Calculations on Zn$_{2}$Cu$_{4}$Ca$_{3}$ (space group No. 12) with r2SCAN yield a mean Bader basin volume V$_{Bader}$ of Ca of 15.3 Å³, a mean Bader basin volume V$_{Bader}$ of Cu of 21.8 Å³ and a mean Bader basin volume V$_{Bader}$ of Zn of 22.1 Å³.

With r2SCAN+rVV10, we obtain for Zn$_{2}$Cu$_{2}$Ba$_{3}$Sb$_{4}$ (space group No. 164) a mean Bader basin volume V$_{Bader}$ of Ba of 28.1 Å³, a mean Bader basin volume V$_{Bader}$ of Cu of 20.4 Å³, a mean Bader basin volume V$_{Bader}$ of Zn of 18.8 Å³ and a mean Bader basin volume V$_{Bader}$ of Sb of 38.1 Å³.

With r2SCAN+rVV10, we obtain for NiPdSe4 (space group P2/m) a mean Bader basin volume V$_{Bader}$ of Ni of 10.6 Å³, a mean Bader basin volume V$_{Bader}$ of Pd of 15.7 Å³ and a mean Bader basin volume V$_{Bader}$ of Se of 21.9 Å³.

Calculations on Fe6CoIr (space group P4/mmm) with r2SCAN yield a mean Bader basin volume V$_{Bader}$ of Fe of 11.0 Å³, a mean Bader basin volume V$_{Bader}$ of Co of 12.2 Å³ and a mean Bader basin volume V$_{Bader}$ of Ir of 18.6 Å³.

Calculations on TlCs$_{2}$Br$_{3}$ (space group No. 12) with r2SCAN+rVV10 yield a mean Bader basin volume V$_{Bader}$ of Cs of 40.2 Å³, a mean Bader basin volume V$_{Bader}$ of Tl of 35.0 Å³ and a mean Bader basin volume V$_{Bader}$ of Br of 45.3 Å³.

Calculations on Sm2CoPdO6 (space group No. 14) with r2SCAN+U yield a mean Bader basin volume V$_{Bader}$ of Sm of 14.6 Å³, a mean Bader basin volume V$_{Bader}$ of Co of 8.4 Å³, a mean Bader basin volume V$_{Bader}$ of Pd of 10.8 Å³ and a mean Bader basin volume V$_{Bader}$ of O of 11.7 Å³.

With r2SCAN+rVV10, we obtain for AlRb$_{2}$CsSb$_{2}$ (space group No. 72) a mean Bader basin volume V$_{Bader}$ of Cs of 41.6 Å³, a mean Bader basin volume V$_{Bader}$ of Rb of 33.6 Å³, a mean Bader basin volume V$_{Bader}$ of Al of 12.0 Å³ and a mean Bader basin volume V$_{Bader}$ of Sb of 60.8 Å³.

With r2SCAN, we obtain for FeCoSb6 (space group C2/m) a mean Bader basin volume V$_{Bader}$ of Fe of 13.5 Å³, a mean Bader basin volume V$_{Bader}$ of Co of 13.8 Å³ and a mean Bader basin volume V$_{Bader}$ of Sb of 26.9 Å³.